Formula & Space group & System & Functional & Specific surface energy [J m⁻²] \\
\hline
CV₂ & P-3m1 & (10-10)-oriented surface, 12.4 Å film & PET-OMat-S (machine-learned potential) & 3.16 \\